Computed values

crystal, space group, theory, result
RbCoFe2Br8, P1, r2SCAN+U+rVV10, me* (DOS) 7.9 m_0; NC (300 K) 5.6e+20 cm⁻³; gap to the next-higher conduction band in the same spin channel 0.05 eV; energy of the opposite-spin conduction band minimum above the CBM 1.11 eV; hole mass 9.0 m_0; valence band DOS mass 7.9 m_0
C14H26MnO20S2, P-1, r2SCAN+U+rVV10, me* (DOS) 4.3 m_0; NC (300 K) 2.2e+20 cm⁻³; gap to the next-higher conduction band in the same spin channel 0.64 eV; energy of the opposite-spin conduction band minimum above the CBM 0.00 eV; valence band DOS mass 14 m_0; effective valence band density of states (300 K) 1.2e+21 cm⁻³
TiV(PO4)3, R3c, r²SCAN, me* (DOS) 10 m_0; NC (300 K) 8.2e+20 cm⁻³; E_CB2 − E_CB1 0.00 eV; hole mass 5.5 m_0; valence band DOS mass 8.2 m_0; effective valence band density of states (300 K) 5.9e+20 cm⁻³
C4H8AsOPS2, P-1, r2SCAN+rVV10, me* (DOS) 2.7 m_0; NC (300 K) 1.1e+20 cm⁻³; E_CB2 − E_CB1 0.01 eV; hole mass 4.7 m_0; valence band DOS mass 6.2 m_0; effective valence band density of states (300 K) 3.8e+20 cm⁻³